Calculations on ZnSiO3 (zinc metasilicate) in #161 with DFT (PBEsol) yield a static dielectric constant ε0 of 24.

Calculations on MgLa2SiS6 in R-3 with HSE06 hybrid DFT yield a calculated minimum direct band gap of 2.203 eV.

Calculations on Mg8O16Si3Ti in #6 with DFT (PBEsol) yield a calculated band gap Eg of 4.6 eV.

With r2SCAN meta-GGA, we obtain for NaBiTi2O6 (sodium bismuth titanate) in #15 (remark: doubtful) an electron effective mass m* of 2.74 m_0.

With MACE-MPA-0 (machine-learned potential), we obtain for CrPt9Ti2 in #123 ((110) plane strained biaxially by -3%) an atomic volume of 15 Å³/atom.

Calculations on SbTe in #225 with PET-OMAD-S (machine-learned potential) yield an atomic volume of 30 Å³/atom.

With DFT (PBEsol), we obtain for CGe3Si6 in #44 an E_f of 0.2 eV/atom.

With DFT (PBEsol), we obtain for Ga2CrTeO8 in Cmmm (-2.4% biaxial strain in the (001) plane) a net magnetization of 0.2 μB per atom.

With HSE06 hybrid DFT, we obtain for AlAuCuInTe4 in #82 ((110) plane strained biaxially by -0.8%) an atomic volume of 30 Å³/atom.

Calculations on AuCoNa2O4 in #6 (under biaxial strain of +2% in the (100) plane, other dimensions fixed) with DFT (PBEsol) yield an average distance from each atom to its closest neighbor of 1.993 Å, a smallest first-neighbour distance of sodium of 2.370 Å and a maximum first-shell Na–neighbour separation r_max of 2.630 Å.

Calculations on Ru5RhPt2 in P3m1 with PET-OMAD-S (machine-learned potential) yield a C44 of 82.44 GPa, an isotropic Poisson ratio (VRH) of 0.320, a longitudinal sound velocity vl (polycrystalline) of 5.587 km/s, a polycrystalline transverse sound velocity of 2.876 km/s and an elastic Debye temperature θD of 400.2 K.

With DFT-LDA, we obtain for Pb2AuO2I in R-3m an electron effective mass m* of 0.43 m_0.